Computed values

1. GaRu3 (space group Pm-3m): PBEsol average DOS within approximately ±0.2 eV of the Fermi level 1.468 states/eV per atom, average band velocity magnitude at EF 2.781 10⁵ m/s, Hill-averaged shear modulus GH 54.81 GPa, modulus of elasticity (Hill average) 154.0 GPa, elastic modulus C11 310.9 GPa, elastic modulus C12 247.9 GPa
2. SnGe5C2 (space group Pmm2): r2SCAN average DOS within approximately ±0.2 eV of the Fermi level 0.038 states/eV per atom
3. CGeSi3 (space group C2/m), at 8 GPa: r2SCAN average DOS within approximately ±0.2 eV of the Fermi level 0.113 states/eV per atom
4. AlZn7Ca2 (space group P-4m2): PBEsol average DOS within approximately ±0.2 eV of the Fermi level 0.458 states/eV per atom
5. OsMnSi2 (space group P2_1), at 3 GPa: mTASK average DOS within approximately ±0.2 eV of the Fermi level 0.173 states/eV per atom, DOS spin polarization near EF -79.20 %, maximum local spin moment 3.129 μB
6. MoMgN2 (space group R-3m): r²SCAN+D3(BJ) average DOS within approximately ±0.2 eV of the Fermi level 0.303 states/eV per atom, average band velocity magnitude at EF 4.587 10⁵ m/s
7. VSrS3 (space group Pm-3m), fixed SrSiS3 cell: WC average DOS within approximately ±0.2 eV of the Fermi level 0.577 states/eV per atom, maximum local spin moment 0.000 μB
8. Al2MoTi3 (space group P4/mmm), at 2 GPa: LAK average DOS within approximately ±0.2 eV of the Fermi level 0.594 states/eV per atom
9. Mn4N (space group Pm-3m): LDA average DOS within approximately ±0.2 eV of the Fermi level 0.923 states/eV per atom, DOS spin polarization near EF 54.86 %, maximum local spin moment 2.618 μB, magnetocrystalline anisotropy energy (positive for an easy axis) 0.000 meV atom⁻¹, uniaxial magnetocrystalline anisotropy constant Ku (positive for easy axis) 0.000 MJ/m³, M_orb for the most magnetic atomic species 0.017 μB; vs experimental value: ordered moment 3.8 μB (for Mn, 1a site); Mn4N (Pm-3m): magnetic anisotropy constant 0.088 MJ/m³ (uniaxial Ku, epitaxial (100) film on MgO(001), c/a 0.99, sputtered film)
10. SnInFe6 (space group P4/mmm): PBEsol average DOS within approximately ±0.2 eV of the Fermi level 0.917 states/eV per atom, DOS spin polarization near EF -44.06 %, maximum local spin moment 2.510 μB, magnetocrystalline anisotropy energy (positive for an easy axis) 0.026 meV atom⁻¹, uniaxial magnetocrystalline anisotropy constant Ku (positive for easy axis) 0.318 MJ/m³, M_orb for the most magnetic atomic species 0.074 μB
11. Pt4IrNi3 (space group I4/mmm): MS0 average DOS within approximately ±0.2 eV of the Fermi level 0.696 states/eV per atom, DOS spin polarization near EF -14.85 %, maximum local spin moment 1.151 μB
12. WVS3Se (space group R3m): rMS-RPBEl average DOS within approximately ±0.2 eV of the Fermi level 0.127 states/eV per atom, DOS spin polarization near EF -61.20 %, maximum local spin moment 0.955 μB
13. Al4Pt3 (space group R-3m), fixed Rh3Al4 cell: MS-PBEl average DOS within approximately ±0.2 eV of the Fermi level 0.333 states/eV per atom
14. Sr5Ag (space group P4/mmm), -2% biaxial strain in the (100) plane: PBEsol average DOS within approximately ±0.2 eV of the Fermi level 0.888 states/eV per atom, energy difference ΔE with respect to the unstrained lattice 4.652 meV atom⁻¹, average in-plane stress (σxx + σyy)/2 (tensile > 0) -0.878 GPa
15. PtTa (space group Pm-3m), fixed TaCo cell: WC average DOS within approximately ±0.2 eV of the Fermi level 1.166 states/eV per atom, average band velocity magnitude at EF 5.447 10⁵ m/s
16. La4As2SSe2 (space group C2/m), ε_[010] = +1%, uniaxial: HSE06 average DOS within approximately ±0.2 eV of the Fermi level 0.195 states/eV per atom